Q: What does r2SCAN+rVV10 give for SrCa2Sb2 in P-3m1?
A: The average Sr Bader charge is 1.44 e, the average Ca Bader charge is 1.39 e and the average Sb Bader charge is -2.11 e.